## hexagonal SSeZr (P6̄m2)
PBE+D3(BJ) results
volume: 22.9 Å³/atom

## trigonal CsI₂K (P3̄m1)
MACE-MPA-0 (machine-learned potential) results
shear modulus (Hill average): 5.28 GPa
Young's modulus (Hill average): 13.39 GPa
elastic constant C11: 14.25 GPa
elastic constant C12: 6.03 GPa
elastic constant C13: 6.63 GPa
elastic constant C33: 21.50 GPa